Hf3TaC4 (R-3m), B-for-C substitution (next to 6 Hf), 1 in 16 by DFT-PBE => ΔE_sub 1.17 eV
ordered Zr0.5Ti0.5O2 (Pmc2_1), Cl-for-O substitution (next to 1 Ti and 2 Zr), 1 in 16 by DFT-PBEsol => ΔE_sub 3.25 eV
Ga3P2As (P3m1), S-for-P substitution (site 2 of 2), 1 in 8 by PET-OMat-S (machine-learned potential) => ΔE_sub 0.08 eV
zinc-blende Si0.5Ge0.5, Ga-for-Si substitution, 1 in 16 by PW91 (remark: doubtful: it includes the strain energy of another functional's geometry) => ΔE_sub 0.10 eV
HfSeTe (P3m1), Bi-for-Se substitution, 1 in 9 by vdW-DF (remark: doubtful: it includes the strain energy of another functional's geometry) => ΔE_sub 2.85 eV
Li4Ag2PbBi (R3m), Al-for-Li substitution (next to 4 Ag and 4 Li), 1 in 16 by PET-OMAD-S (machine-learned potential) => ΔE_sub 1.02 eV
Fe2CoMn2 (I4mm), Pd substituting for Mn (8-fold site), 1 in 10 by MACE-MPA-0 (machine-learned potential) => ΔE_sub 0.46 eV
In2Ga2AlSb5 (R3m), Ge substituting for Al, 1 in 4 by DFT-PBE => ΔE_sub 0.77 eV